First-principles data

| crystal | system | method | remark | oxygen-17 isotropic hyperfine coupling (HFC) [MHz] | smallest-magnitude principal value of the ¹⁷O hyperfine tensor [MHz] | ¹⁷O HFC tensor principal value of intermediate magnitude [MHz] | ¹⁷O hyperfine coupling A_zz (largest-magnitude principal value) [MHz] |
|---|---|---|---|---|---|---|---|
| low-density a-InGaZnO4 (ρ = 4.75 g/cm³) | O atom (neighbours Ga at 1.79 Å (which has 3 O), Zn at 1.87 Å (3 O), In at 2.18 Å (5 O); 3.29 Å from the defect) at an O vacancy (charge +1; the missing O was bonded to 2 In and 1 Ga; nearest metals In at 1.6 Å, Ga at 1.9 Å, Zn at 2.5 Å, In at 2.8 Å and Ga at 3.0 Å) | r2SCAN | not checked against measurements; a learned potential made the glass; this form is never the stable one in HSE06 | -24.0 | -12.4 | -13.0 | -46.5 |